According to r2SCAN, Pt<sub>3</sub>Zn<sub>10</sub> in Cm, monoclinic has a ⟨V<sub>Bader</sub>⟩(Pt) of 20.0 Å3 and a ⟨V<sub>Bader</sub>⟩(Zn) of 12.6 Å3.
At the r2SCAN level, Sc<sub>2</sub>Pd<sub>3</sub>Sn in P-3m1, trigonal shows a ⟨V<sub>Bader</sub>⟩(Sc) of 10.6 Å3, a ⟨V<sub>Bader</sub>⟩(Pd) of 21.6 Å3 and a ⟨V<sub>Bader</sub>⟩(Sn) of 19.9 Å3.
According to r2SCAN, La<sub>2</sub>Ru<sub>3</sub>IrGe<sub>4</sub> in P-4m2, tetragonal has a ⟨V<sub>Bader</sub>⟩(La) of 21.1 Å3, a ⟨V<sub>Bader</sub>⟩(Ru) of 18.8 Å3, a ⟨V<sub>Bader</sub>⟩(Ir) of 21.6 Å3 and a ⟨V<sub>Bader</sub>⟩(Ge) of 17.0 Å3.
According to r2SCAN, Sr<sub>2</sub>InGe in P2<sub>1</sub>/m, monoclinic has a ⟨V<sub>Bader</sub>⟩(Sr) of 22.7 Å3, a ⟨V<sub>Bader</sub>⟩(In) of 43.2 Å3 and a ⟨V<sub>Bader</sub>⟩(Ge) of 41.6 Å3.
At the r2SCAN level, LaPt<sub>4</sub>Zn in Cmmm, orthorhombic shows a ⟨V<sub>Bader</sub>⟩(La) of 20.0 Å3, a ⟨V<sub>Bader</sub>⟩(Pt) of 19.5 Å3 and a ⟨V<sub>Bader</sub>⟩(Zn) of 11.6 Å3.
At the r2SCAN level, NbFeIrPt in I-4m2, tetragonal shows a ⟨V<sub>Bader</sub>⟩(Nb) of 11.9 Å3, a ⟨V<sub>Bader</sub>⟩(Fe) of 10.8 Å3, a ⟨V<sub>Bader</sub>⟩(Ir) of 18.3 Å3 and a ⟨V<sub>Bader</sub>⟩(Pt) of 18.1 Å3.
At the r²SCAN+rVV10 level, CsMg<sub>3</sub>ZnAs<sub>3</sub> in Pmm2, orthorhombic shows a ⟨V<sub>Bader</sub>⟩(Cs) of 38.5 Å3, a ⟨V<sub>Bader</sub>⟩(Mg) of 6.7 Å3, a ⟨V<sub>Bader</sub>⟩(Zn) of 17.8 Å3 and a ⟨V<sub>Bader</sub>⟩(As) of 42.5 Å3.
At the r2SCAN level, Pd<sub>8</sub>Ga<sub>2</sub>Ge in C2/m, monoclinic shows a ⟨V<sub>Bader</sub>⟩(Pd) of 16.5 Å3, a ⟨V<sub>Bader</sub>⟩(Ga) of 11.1 Å3 and a ⟨V<sub>Bader</sub>⟩(Ge) of 12.5 Å3.
At the r2SCAN level, CaPdAu<sub>2</sub> in R-3m, rhombohedral shows a ⟨V<sub>Bader</sub>⟩(Ca) of 14.2 Å3, a ⟨V<sub>Bader</sub>⟩(Pd) of 19.9 Å3 and a ⟨V<sub>Bader</sub>⟩(Au) of 22.8 Å3.
According to r2SCAN, Ni<sub>8</sub>Pt in I4/mmm, tetragonal has a ⟨V<sub>Bader</sub>⟩(Ni) of 10.5 Å3 and a ⟨V<sub>Bader</sub>⟩(Pt) of 16.3 Å3.
According to r2SCAN, Zr<sub>6</sub>NbZn in Fmmm, orthorhombic has a ⟨V<sub>Bader</sub>⟩(Zr) of 20.5 Å3, a ⟨V<sub>Bader</sub>⟩(Nb) of 26.1 Å3 and a ⟨V<sub>Bader</sub>⟩(Zn) of 21.2 Å3.
According to r2SCAN, Rh5Al6 in Immm has a ⟨V<sub>Bader</sub>⟩(Rh) of 23.8 Å3 and a ⟨V<sub>Bader</sub>⟩(Al) of 5.9 Å3.
At the r2SCAN level, Mg11Pt4In9 in Cmmm shows a ⟨V<sub>Bader</sub>⟩(Mg) of 6.7 Å3, a ⟨V<sub>Bader</sub>⟩(Pt) of 31.7 Å3 and a ⟨V<sub>Bader</sub>⟩(In) of 32.3 Å3.
According to r2SCAN, ScV<sub>2</sub>Pd<sub>9</sub> in P4/mmm, tetragonal has a ⟨V<sub>Bader</sub>⟩(Sc) of 9.8 Å3, a ⟨V<sub>Bader</sub>⟩(V) of 10.2 Å3 and a ⟨V<sub>Bader</sub>⟩(Pd) of 16.6 Å3.
At the r2SCAN level, La<sub>3</sub>Ni<sub>8</sub>In in R3m, rhombohedral shows a ⟨V<sub>Bader</sub>⟩(La) of 19.1 Å3, a ⟨V<sub>Bader</sub>⟩(Ni) of 14.1 Å3 and a ⟨V<sub>Bader</sub>⟩(In) of 18.1 Å3.
According to r²SCAN+rVV10, CsNb<sub>6</sub>I<sub>11</sub> in P6<sub>3</sub>22, hexagonal has a ⟨V<sub>Bader</sub>⟩(Cs) of 43.0 Å3, a ⟨V<sub>Bader</sub>⟩(Nb) of 16.3 Å3 and a ⟨V<sub>Bader</sub>⟩(I) of 44.3 Å3.